Computed values

trigonal Y2ScN3(11-20) [P-3m1] (6.7-Å-thick slab) was studied in PBEsol, where its surface energy equals 2.2 J/m².
Within r2SCAN+SOC, cubic Nb6RhAu [Pm-3] is found to have an average DOS within approximately ±0.4 eV of the Fermi level of 0.962 states/eV per atom.
Within BEEF-vdW, tetragonal LaCoNiP2(100) [I-4m2] (3.8-Å-thick slab) is found to have an average DOS within approximately ±0.2 eV of the Fermi level of 0.431 states/eV per atom and a largest single-site spin moment (m_max) of 0.000 μB.
Within HSE06, Al replacing B (Al_B) in cubic AgBC4N4 (silver tetracyanoborate) [P-43m] (1 out of 4) (remark: doubtful: it includes the strain energy of another functional's geometry) is found to have a ΔE_sub of 0.0 eV.
A sheet of BiSb3S3Te3 [Pm] (2 layers) was studied in rVV10 (remark: doubtful), where its ionisation energy equals 5.2 eV.
A neutral In vacancy (next to 2 N and 2 P) in In2Al2N3P [Pm] (under -2.4% of biaxial strain in the (001) plane (on the ordered crystal's own axes), 32-atom cell, from the pure elements) was studied in optB88-vdW (remark: doubtful: it includes the strain energy of another functional's geometry), where its formation energy E_f equals -2.4 eV.
In3GaP2Sb2 [Amm2] was studied in PBEsol, where its ΔHf equals -0.1 eV atom⁻¹.
Within PBEsol, Y3Ir2RhZn3 [P-62m] is found to have a c33 of 150.9 GPa, a c44 of 57.42 GPa and a Poisson's ratio (Voigt–Reuss–Hill average) of 0.351.
Na substituting for Ta in NiTa2O6 [P42/mnm] (1 in 8) was studied in r2SCAN+rVV10, where its net spin magnetization integrated over the cell equals 4 μB and its largest single-site spin moment (m_max) equals 1.001 μB.
Within LDA, monoclinic ZrPtSSe3 [Pm] is found to have an orientationally averaged effective hole mass (harmonic average) of 0.637 m_0.
Within r²SCAN, hexagonal Pt3Al2 [P6_3/mmc] is found to have a calculated band gap of 0.0 eV.
A 2D slab of PdCo2Ta4Se12 was studied in TM, where its largest single-site spin moment (m_max) equals 0.049 μB.
A neutral Ga interstitial in In2Ga3As5 [Cm] (30-atom cell) was studied in r²SCAN, where its maximum host-atom displacement equals 0.236 angstrom.
orthorhombic ScIrAl2(001) [Cmcm] (7.0-Å-thick slab) was studied in TM, where its calculated band gap equals 0.0 eV.
Within LDA, triclinic AgBSe2 [P-1] is found to have an orientationally averaged effective hole mass (harmonic average) of 0.592 m_0.
orthorhombic Co2HfCSi [Cmcm] was studied in SOGGA, where its average DOS within approximately ±0.4 eV of the Fermi level equals 0.719 states/eV per atom.
Co substituting for Cu in Cu2ZnSiS3Se [Cm] (1 in 8) was studied in M06-SX, where its calculated widest gap in the density of states around EF equals 2.038 eV, its calculated energy gap between occupied and unoccupied states equals 2.038 eV, its net spin magnetization integrated over the cell equals 2 μB and its largest single-site spin moment (m_max) equals 1.880 μB.
tetragonal NaMg2AlS4 [I-42m] was studied in HSE06, where its calculated band gap equals 4.5 eV.
tetragonal CdSn4Te5(100) [I4/mmm] (8.8-Å-thick slab) was studied in r²SCAN, where its mean distance to the closest neighbouring atom equals 2.940 angstrom, its film thickness (nucleus to nucleus) equals 8.434 angstrom and its closest atom–atom distance equals 2.812 angstrom.
A neutral vacancy on the W sublattice (V_W) (site 2 of 2) in orthorhombic Ta2W3C5 [Amm2] (supercell size: 30 atoms) was studied in r²SCAN, where its average outward movement of the atoms coordinating the defect site equals 0.148 angstrom and its maximum host-atom displacement equals 0.199 angstrom.
Within revPBE0, Mg replacing Ge (Mg_Ge) in orthorhombic copper germanate (1 out of 6) (remark: not the ground state) is found to have a calculated energy gap between occupied and unoccupied states of 1.847 eV, a net spin magnetization integrated over the cell of 4 μB and a largest single-site spin moment (m_max) of 0.778 μB.
tetragonal SrAuAs(110) [I4_1md] (4.6-Å-thick slab) was studied in PBEsol, where its ionisation energy equals 3.6 eV.
Within r2SCAN+rVV10, monoclinic Y3Cu4Zn2(110) [C2/m] (11.6-Å-thick slab) is found to have an average DOS within approximately ±0.2 eV of the Fermi level of 0.700 states/eV per atom.
tetragonal ZrPtIn5 [P4/mmm] was studied in r²SCAN, where its cell parameter a equals 4.627 angstrom and its c-axis length equals 7.254 angstrom.
Within N12, the (001) face of orthorhombic CdTe (cadmium telluride) [Pmmn] (13.8-Å-thick slab) (remark: doubtful: it includes the strain energy of another functional's geometry) is found to have a surface energy of 0.4 J/m².
Ge replacing Al (Ge_Al) in rhombohedral Ca2PdAl3 [R-3m] (1 out of 12) was studied in BEEF-vdW, where its average DOS within approximately ±0.4 eV of the Fermi level equals 0.479 states/eV per atom.
Within PBEsol, monoclinic Sc3As2Te [C2/m] is found to have a mean atomic volume of 21 Å³/atom.
triclinic Ba2Sr2Ca3(001) [P-1] (17.4-Å-thick slab) was studied in r²SCAN, where its surface energy equals 0.5 J/m².
Pb replacing In (Pb_In) in cubic Ba2InReO6 [Fm-3m] (1 out of 4) was studied in PBEsol, where its cell parameter a equals 8.296 angstrom, its mean distance between the dopant and its 6 nearest neighbours equals 2.360 angstrom and its relative change in volume per atom equals 3.391 %.
Within r²SCAN, a neutral vacancy on the Ni sublattice (V_Ni) in tetragonal Mo2CoNi [I4/mmm] (supercell size: 32 atoms) is found to have an average outward movement of the atoms coordinating the defect site of -0.017 angstrom and a maximum host-atom displacement of 0.058 angstrom.
cubic Ba2SnBiO6 [Fm-3m] was studied in MS-PBEl, where its average DOS within approximately ±0.4 eV of the Fermi level equals 0.099 states/eV per atom.
Neutral interstitial S (S_i) in trigonal Hf3S4Se2 [P31m] (27-atom supercell, elemental reference states) was studied in rVV10, where its formation energy E_f equals 1.4 eV.